According to r²SCAN+rVV10, RbBa2Ta3O10 (001) (space group P4/mmm) has a semilocal EA of 2.80 eV and a VBM depth below vacuum (semi-local functional) of 5.24 eV. At the r²SCAN+rVV10 level, LiLa(CO3)2 (space group C2/c) shows a compression modulus of 102 GPa. At the r2SCAN meta-GGA level, Hf2Ta3B6 (space group Cmmm) shows a ΔEf of -0.84 eV/atom. According to r²SCAN+rVV10, MgCdSi2As4 (space group I-4) has a G of 33 GPa and a Young modulus of 85 GPa. At the r2SCAN meta-GGA level, Lu2UO6 (21-1) (space group P2/c) shows a surface energy σ of 0.91 J m⁻². According to r2SCAN meta-GGA, ZrZn2Ge (space group P4/mmm) has a theoretical density of 7.46 g/cm3, a cohesive energy per atom of 3.54 eV/atom and a density of states at the Fermi energy of 0.284 per eV per atom. At the r2SCAN meta-GGA level, WMo (space group Cmmm) shows a mean atomic volume of 15.8 Å³ per atom. According to r²SCANh, CaMnO3 (space group Pnma) has a mean atomic volume of 10.2 Å³ per atom. At the HSE06+D3 level, BeGeAs2 (space group I-42d) shows a net magnetization of 0.00 μ_B/atom. According to r²SCAN+rVV10, Tl3TaSe4 (thallium tantalum selenide) (space group I-43m) has a G of 8 GPa and a Young modulus of 21 GPa. At the r2SCAN meta-GGA level, PrMn2Ge2 (space group I4/mmm) shows a ΔEf of -0.63 eV/atom. According to r²SCANh, NaAg7Ga8Se8S8 (space group P1) has a ΔEf of -0.68 eV/atom. At the r2SCAN meta-GGA level, Li3Pd3Be2 (space group P4mm) shows a mean atomic volume of 12.8 Å³ per atom. At the r2SCAN meta-GGA level, the (210) surface of Ti2MoIr (space group Fm-3m) shows a work function of 3.99 eV. At the r²SCAN+D4 level, triclinic niobium trisulfide (001) shows an ionization energy of 5.05 eV. According to r2SCAN meta-GGA, Ca3Sc4O9 (space group R3) has a mean atomic volume of 12.9 Å³ per atom.